crystal & space group & case & functional & volume [Å³/atom] \\
\hline
HfTaO4 & R-3m & uniaxial strain ∥ [0001]: -0.5% & PBE & 11 \\
Mo6SbSe8 & R-3 & - & PBEsol & 20 \\
GaAl2P3 & P3m1 & - & GFN1-xTB (tight binding) & 22 \\
Sn2SSe & R-3m & - & PBEsol & 25 \\
TiNiGe & Pnma & +1.2% biaxial strain parallel to (010) & BLYP & 15 \\
GeSi2N4 & Cc & -1% biaxial strain parallel to (010) & PBE & 10 \\
Sn3Ge3Si4 & Imm2 & +1.2% biaxial strain in the (100) plane & PBE & 26 \\
Hg2PBr & P3m1 & - & MACE-MPA-0 (machine-learned potential) & 27 \\